gaseous SbF2Cl, name: chlorodifluoroantimony
functional: ωB97M-V//ωB97X-D3(BJ)
weight of Cl-centered 3p orbitals in the vertical-ionization hole orbital: 38 %
weight of Sb-centered 5s orbitals in the vertical-ionization hole orbital: 23 %
weight of Sb-centered 5p orbitals in the vertical-ionization hole orbital: 19 %
weight of F-centered 2p orbitals in the vertical-ionization hole orbital: 18 %
root-mean-square (RMS) radius of the orbital from which the electron is removed in vertical ionization: 1.9 Å

gaseous TiCl2(OH)2, name: dichlorodihydroxotitanium
functional: ωB97M-V//ωB97X-D3(BJ)
weight of Cl-centered 3p orbitals in the vertical-ionization hole orbital: 93 %
weight of O-centered 2p orbitals in the vertical-ionization hole orbital: 6 %
root-mean-square (RMS) radius of the orbital from which the electron is removed in vertical ionization: 2.1 Å